## BaC4O4 [I-4m2]
DD-r²SCANH with spin-orbit coupling results
calculated electronic band gap: 5.70 eV

## SrS3O10 [P1]
HSE06 hybrid DFT results
calculated electronic band gap: 7.50 eV

## SrH2 (strontium hydride) [Fm-3m, #225]
an optimally tuned hybrid with spin-orbit coupling results
calculated electronic band gap: 3.06 eV

## Cs2CaZnF6 [Fm-3m]
r2SCAN meta-GGA results
calculated electronic band gap: 6.77 eV

## RbBa4Bi3O (rubidium barium bismuth oxide) [I4/mcm, #140]
r²SCAN+rVV10 results
calculated electronic band gap: 1.00 eV

## Ca3Sb5AsO18 [P321]
GW (G₀W₀@r²SCAN) results
calculated electronic band gap: 4.16 eV

## PbPo [Fm-3m]
HSE06 hybrid DFT results
calculated electronic band gap: 0.65 eV

## double perovskite InBa2SbO6
G0W0 with spin-orbit coupling results
calculated electronic band gap: 3.08 eV